MS2 gives Mg5Cd2Se7 (Immm) a mh* (harmonic average over directions) of 0.878 m_e.

TPSS predicts that TaVSe8 (P422) has an average DOS within approximately ±0.4 eV of the Fermi level of 0.262 states/eV per atom, a spin polarization around the Fermi energy of 3.78 % and a maximum local spin moment of 0.676 Bohr magnetons.

LDA predicts that PdNi5Al6 (C2/m) has an average DOS within approximately ±0.4 eV of the Fermi level of 0.401 states/eV per atom.

r²SCAN+D3(BJ) predicts that a 2D form of trigonal SnPt2S6 (P-31m, No. 162) (number of layers: 1) has a mean nearest-neighbour distance of 2.408 Å, a distance between the outermost atomic planes of 2.640 Å and a length of lattice vector a of 6.167 Å.